| formula | symmetry | case | method | E_strain [meV atom⁻¹] | uniaxial stress (tension positive) [GPa] |
|---|---|---|---|---|---|
| tetragonal indium tin sulfide In₂SnS | I4̄2d | under uniaxial strain of +2.25% in the [110] direction | DFT-PBEsol | 2.201 | 1.024 |